First-principles data

- (101) surface of α-cristobalite SiO2 with 4.9 F/nm², ligand transfer F* + TiBr4 → Br* + TiFBr3, which hands Br to a top Si atom (originally bonded to 3 O and 1 F), 1.63 nm² surface cell: rev-vdW-DF2//r2SCAN+rVV10 (remark: r2SCAN+rVV10 missed its lab check on barriers) activation energy from the adsorbed state 1.31 eV, apparent activation barrier relative to the separated reactants 1.01 eV, reverse barrier from the adsorbed products 1.00 eV, overall activation barrier including product desorption (maximum energy increase from any state to a subsequent one) 1.31 eV